Calculated properties

crystal; symmetry; case; method; indium-115 quadrupole coupling constant eQV_zz/h [MHz]; asymmetry parameter η; N↑ − N↓ in the atom's Voronoi cell [electrons]; site-projected net spin of s character (PAW sphere) [electrons]; p-orbital spin population in the atom's PAW sphere [electrons]; d-orbital spin population in the atom's PAW sphere [electrons]
bixbyite In₂O₃; No. 206; aluminum-aluminum pair (Al_In–Al_In), charge +1, spin 1/2, on the In site with 6 O at a mean 2.18 Å and the In site with 6 O at a mean 2.19 Å, about C1 symmetry, nucleus: In with 6 O at 2.11 to 2.32 Å, 2.32 Å from the atom with the most spin; HSE06; -158; 0.64; -0.009; -0.010; -0.008; 0.005